Within RPBE, a SnBi(1 0 0) slab [I-4m2, No. 119] is found to have a surface energy of 0.16 J/m2.
Within r2SCAN+rVV10, Pb3Sn [P-4m2] (remark: with most of the surface rearranged) is found to have an elongation of the equilibrium shape of 1, a flatness of the equilibrium shape of 1.18, a share of the equilibrium shape on its main form of face of 69 %, a mean surface energy of the equilibrium shape of 0.35 J/m², a formation energy of a 5 nm particle of 0.318 eV per atom and a sphericity of the equilibrium shape of 0.92.
Within r2SCAN+rVV10, As2Te3O11 [P-1, No. 2] is found to have a bulk modulus of 38 GPa.
HfBi2 [Pnnm, No. 58] was studied in DFT (r2SCAN), where its shear modulus equals 41 GPa and its Young's modulus equals 104 GPa.